Calculated properties

Crystal  Space group  Functional  Cell volume per atom [A^3/atom]
Cu₆RhAl  No. 187  MACE-MPA-0 (machine-learned potential)  13